| Crystal | Symmetry | Case | Functional | Remark | Result |
|---|---|---|---|---|---|
| tin monosulfide | Cmcm | with the lattice vectors of ZnS | rVV10 | - | density of states within about 0.2 eV of the Fermi level 0.305 states/eV per atom; mean Fermi velocity 5.434 10⁵ m/s |
| Ta2Mo4C3 | C2/m | -1.6% biaxial strain in the (001) plane | GGA-PBEsol | - | density of states within about 0.2 eV of the Fermi level 0.418 states/eV per atom; energy relative to the unstrained cell 10.59 meV/atom; mean in-plane stress, positive in tension -8.269 GPa |
| anti-CdI2-type tantalum hemicarbide | - | under biaxial strain of -3% in the (10-10) plane | DFT-LDA | - | density of states within about 0.2 eV of the Fermi level 0.260 states/eV per atom |
| InSnSb | F-43m | - | TASK | - | density of states within about 0.2 eV of the Fermi level 0.618 states/eV per atom; mean Fermi velocity 10.00 10⁵ m/s |
| In<sub>4</sub>NAs<sub>3</sub> | Pmm2 | (001) plane strained biaxially by +1.5%, remaining dimensions unchanged | HSE | - | density of states within about 0.2 eV of the Fermi level 0.015 states/eV per atom |
| Cu3CS4 | I-42m | +1% uniaxial strain along [001], other dimensions held | GGA-PBEsol | doubtful: the average over energy may be far from the value at the Fermi level itself, and can even change the other way | density of states within about 0.2 eV of the Fermi level 0.619 states/eV per atom |
| Ba<sub>2</sub>Ag<sub>3</sub>Se<sub>2</sub>Te<sub>2</sub> | I4/mmm | - | r²SCAN | - | density of states within about 0.2 eV of the Fermi level 0.133 states/eV per atom |
| HgSnSe | P2<sub>1</sub>/m | with the lattice vectors of HgGeSe | GGA-PBEsol | - | density of states within about 0.2 eV of the Fermi level 0.239 states/eV per atom |
| V<sub>2</sub>RhPt | Cmmm | - | PBEsol+SOC | - | density of states within about 0.2 eV of the Fermi level 0.913 states/eV per atom |
| Sn<sub>2</sub>Te<sub>2</sub>Se | Cmc2<sub>1</sub> | with the lattice vectors of Ge<sub>2</sub>Te<sub>2</sub>Se | SG4 | - | density of states within about 0.2 eV of the Fermi level 0.338 states/eV per atom |
| MoRuIrO6 | P3m1 | -1.2% biaxial strain in the (0001) plane | GGA-PBEsol | - | density of states within about 0.2 eV of the Fermi level 0.352 states/eV per atom; spin polarisation near the Fermi level -11.93 %; largest spin moment on one atom 1.081 μB; energy relative to the unstrained cell 4.893 meV/atom; mean in-plane stress, positive in tension -5.978 GPa |
| TiPdSi<sub>2</sub> | P4/mmm | - | GGA-PBEsol | - | density of states within about 0.2 eV of the Fermi level 0.467 states/eV per atom; mean Fermi velocity 4.376 10⁵ m/s |
| AuAg<sub>6</sub> | R-3m | under 2.5 GPa pressure | r2SCAN+D3(BJ) | - | density of states within about 0.2 eV of the Fermi level 0.265 states/eV per atom |
| MgAg<sub>5</sub>Zn<sub>2</sub> | I4/mmm | - | r2SCAN-L | doubtful: the k-mesh, or the interpolation on it, may be too coarse | density of states within about 0.2 eV of the Fermi level 0.299 states/eV per atom |
| WNi<sub>7</sub> | Fm-3m | ε_[111] = +2.4%, uniaxial | DFT-LDA | - | density of states within about 0.2 eV of the Fermi level 1.158 states/eV per atom |
| ErZrCo<sub>2</sub> | P4/mmm | - | PBEsol+SOC | - | density of states within about 0.2 eV of the Fermi level 2.010 states/eV per atom; largest spin moment on one atom 2.397 μB; largest orbital moment on one atom, in size 3.100 μB |
| Ni<sub>5</sub>PbGe | P4/mmm | - | HSE | - | density of states within about 0.2 eV of the Fermi level 0.147 states/eV per atom; shear modulus (Hill average) 67.23 GPa; Young's modulus (Hill average) 177.5 GPa; elastic constant C11 236.2 GPa; elastic constant C12 131.9 GPa; elastic constant C13 126.5 GPa |
| TaIr<sub>2</sub>Co | Ama2 | - | HSEsol+SOC | - | density of states within about 0.2 eV of the Fermi level 0.349 states/eV per atom |
| MnGaAl<sub>3</sub> | Imma | under biaxial strain of +0.75% in the (001) plane | optPBE-vdW | - | density of states within about 0.2 eV of the Fermi level 0.421 states/eV per atom; spin polarisation near the Fermi level -1.21 %; largest spin moment on one atom 0.635 μB |
| ZnPbSi4N2 | P-6m2 | - | optB88-vdW | - | density of states within about 0.2 eV of the Fermi level 0.446 states/eV per atom |
| Sc<sub>2</sub>Bi<sub>2</sub>TeSe | P4mm | - | r2SCAN+rVV10 | - | density of states within about 0.2 eV of the Fermi level 0.125 states/eV per atom |
| Sc<sub>4</sub>SbTe<sub>4</sub> | I4/m | - | MVS | - | density of states within about 0.2 eV of the Fermi level 0.364 states/eV per atom |
| Co<sub>5</sub>PdFe<sub>2</sub> | R3m | - | GGA-PBEsol | - | density of states within about 0.2 eV of the Fermi level 1.099 states/eV per atom; spin polarisation near the Fermi level -61.74 %; largest spin moment on one atom 2.670 μB |
| Zr<sub>3</sub>ZnP | Cmcm | with the lattice vectors of Zr<sub>3</sub>SiP | GGA-PBEsol | - | density of states within about 0.2 eV of the Fermi level 0.928 states/eV per atom |